## ZnMg23Sb4As4N8 [Pmm2]
HSE06 hybrid DFT results
theoretical band gap: 1.4 eV